DFT results

At the r2SCAN level, Sr2YBiSe5 (P4/mmm) shows a ΔHf of -1.54 eV atom⁻¹.
At the r²SCAN+rVV10 level, Mo₃N₄ (C2/m, No. 12) shows a volume per atom of 10.2 A^3/atom.
At the r²SCAN+rVV10 level, BiAu₂AgO (Imma, No. 74) shows a mass per unit volume of 11.42 g/cc, a decomposition energy (negative if stable) of 554 meV atom⁻¹, a cohesive energy per atom of 3.17 eV atom⁻¹ and a N(EF) of 0.18 per eV per atom.
According to r2SCAN, monocalcium silicate(10-11) surface (R-3, No. 148) has a γ_surf of 1.05 J m⁻².